Compound, Case, Method, Remark, "Layer-9-to-layer-3 segregation energy, beneath-dimer-row position, negative values favour segregation [eV]"
3C-SiC(001)-2×1:H, "neutral Al atom on Si's site, 1.52 nm² slab cell", rev-vdW-DF2//r2SCAN+rVV10, r2SCAN+rVV10 missed its lab check; a carrier lies partly on the slab's underside; its electronic state is in doubt, -0.03
clean Si(001)-2×1 terminated by a monolayer of As, "neutral In atom on Si's site, 2.36 nm² slab cell", rev-vdW-DF2//r2SCAN+rVV10, r2SCAN+rVV10 missed its lab check; includes a rearrangement of the surface, 0.26